DFT results

Q: What does HSE06 on r2SCAN geometries give for an O atom (bonded to 3 In; 3.31 Å from the defect) at interstitial H (charge -1; as a hydroxyl; nearest metals Ga at 2.5 Å, In at 2.6 Å, In at 2.9 Å, Ga at 2.9 Å and In at 3.0 Å) in underdense amorphous InGaZnO4 of density 5.24 g/cm³ (remark: such values missed their lab check; a learned potential made the glass; metals trap two of the electrons, and in HSE06 such forms are almost never as stable as charge +1; includes a lasting rearrangement of the glass)?
A: The quadrupole coupling C_Q of ¹⁷O is 6.18 MHz.